Q: What does r2SCAN give for the (100) BaCuTeF surface (P4/nmm) (top layer BaCuTeF, then BaCuTeF, from the bulk band edges)?
A: The E$_{vac}$ − E$_{CBM}$ is 2.11 eV.

Q: What does HSE06 give for the (11-23) surface of YSc3(BO3)4 (R32) (ending in half a plane of O over half a plane of Sc, B, 2 O, 2 O (out of 3 O), half a plane of B, Sc, 2 O, 2 O and B, from the bulk band edges)?
A: The E$_{vac}$ − E$_{CBM}$ is 1.31 eV.

Q: What does r2SCAN give for the (010) Mg$_2$OSe surface (Pmmn) (top layer Mg$_2$OSe, then Mg$_2$OSe, from the bulk band edges)?
A: The E$_{vac}$ − E$_{CBM}$ is 1.42 eV.

Q: What does r2SCAN+rVV10 give for the (100) ordered Mg$_{0.5}$Cd$_{0.5}$Te surface (P$\bar{4}$m2) (top layer CdTe, then MgTe, from the bulk band edges)?
A: The E$_{vac}$ − E$_{CBM}$ is 3.93 eV.

Q: What does HSE06 give for the (100) CuAu-ordered GaSb$_{0.5}$As$_{0.5}$ surface (P$\bar{4}$m2) (top layer GaAs, then GaSb, from the bulk band edges)?
A: The E$_{vac}$ − E$_{CBM}$ is 4.21 eV.

Task: estimate the HSE06 result for the (112) Zr$_3$SiO$_8$ surface (I$\bar{4}$2m) (top layer 3 O, then O and Zr$_3$Si, from the bulk band edges).
Answer: E$_{vac}$ − E$_{CBM}$ 3.55 eV

Task: estimate the HSE06 result for the (103) KMgP surface (P4/nmm) (top layer KP, then Mg, from the bulk band edges).
Answer: E$_{vac}$ − E$_{CBM}$ 1.08 eV

Task: estimate the r2SCAN result for the (10$\bar{1}$1) Sr$_3$CoIrO$_6$ surface (R$\bar{3}$c) (top layer O, then SrCo, from the bulk band edges).
Answer: E$_{vac}$ − E$_{CBM}$ 2.88 eV

Q: What does HSE06 give for the (001) AgCuHgSiSe$_4$ surface (I$\bar{4}$) (top layer Cu (out of AgCu), then 2 Se, from the bulk band edges)?
A: The E$_{vac}$ − E$_{CBM}$ is 4.63 eV.

Q: What does r2SCAN give for the (101) ordered Ge$_{0.75}$Si$_{0.25}$ surface (P$\bar{4}$m2) (top layer a half layer of Ge, then GeSi, from the bulk band edges)?
A: The E$_{vac}$ − E$_{CBM}$ is 4.27 eV.

Task: estimate the r2SCAN+U result for the (100) surface of In2TiO3 (Pnma) (ending in O over O and In, from the bulk band edges).
Answer: E$_{vac}$ − E$_{CBM}$ 3.62 eV

Task: estimate the HSE06 result for the (110) Nb$_2$RuPdSn$_2$ surface (I$\bar{4}$2d) (top layer Nb$_2$RuPdSn$_2$, then Nb$_2$RuPdSn$_2$, from the bulk band edges).
Answer: E$_{vac}$ − E$_{CBM}$ 3.71 eV

Task: estimate the r2SCAN+rVV10 result for the (010) ordered Ga$_{0.2}$Al$_{0.8}$Sb surface (Imm2) (top layer AlSb, then AlSb, AlSb and AlSb, from the bulk band edges).
Answer: E$_{vac}$ − E$_{CBM}$ 3.68 eV

Q: What does r2SCAN+rVV10 give for the (001) orthorhombic antiperovskite Ba$_3$SiO surface (top layer 2 Ba, then Ba, from the bulk band edges)?
A: The E$_{vac}$ − E$_{CBM}$ is 1.44 eV.

Task: estimate the r2SCAN+rVV10 result for the (31$\bar{2}$) SbSe$_2$ surface (C2/m) (top layer Se, then Se, Se and SbSe, from the bulk band edges).
Answer: E$_{vac}$ − E$_{CBM}$ 4.14 eV

Task: estimate the r2SCAN result for the (40$\bar{1}$) MgGa$_4$O$_7$ surface (C2/c) (top layer MgGa$_4$O$_7$, then MgGa$_4$O$_7$, from the bulk band edges).
Answer: E$_{vac}$ − E$_{CBM}$ 4.46 eV

Task: estimate the r2SCAN+rVV10 result for the (11$\bar{1}$) sodium hydroxide surface (P2$_1$/m) (top layer O, then NaH, from the bulk band edges).
Answer: E$_{vac}$ − E$_{CBM}$ -0.13 eV

Task: estimate the r2SCAN+rVV10 result for the (100) surface of CrTe3 (P21/c) (ending in Te over 2 Te, from the bulk band edges).
Answer: E$_{vac}$ − E$_{CBM}$ 4.75 eV

Task: estimate the HSE06 result for the (110) Sm$_2$(CN$_2$)$_3$ surface (C2/m) (top layer CN$_2$, then Sm, from the bulk band edges) (remark: 4f levels left out).
Answer: E$_{vac}$ − E$_{CBM}$ 2.78 eV

Task: estimate the HSE06 result for the (11$\bar{1}$) C$_8$H$_{10}$BaN$_2$O$_7$ surface (C2/c) (top layer H$_2$O (out of CH$_4$O$_2$N), then CH, C (out of CO), O (out of CO), H, BaCO, CH$_2$ON (out of CH$_4$O$_2$N) and CON, from the bulk band edges).
Answer: E$_{vac}$ − E$_{CBM}$ 1.46 eV

Q: What does HSE06 give for the (110) brownmillerite Sr$_2$Fe$_2$O$_5$ surface (Ima2) (top layer a half layer of Fe, then SrO, from the bulk band edges)?
A: The E$_{vac}$ − E$_{CBM}$ is 1.53 eV.

Task: estimate the r2SCAN result for the (01-12) surface of Ba6Y2W3O18 (R-3m) (ending in Y over BaO, from the bulk band edges).
Answer: E$_{vac}$ − E$_{CBM}$ 0.20 eV

Q: What does HSE06 give for the (10$\bar{1}$4) SrZn(CO$_3$)$_2$ surface (R$\bar{3}$) (top layer O, then O and C, from the bulk band edges)?
A: The E$_{vac}$ − E$_{CBM}$ is 1.27 eV.

Task: estimate the r2SCAN result for the (110) surface of ZnGaON (Pmc21) (ending in ZnGaON over ZnGaON, from the bulk band edges).
Answer: E$_{vac}$ − E$_{CBM}$ 4.45 eV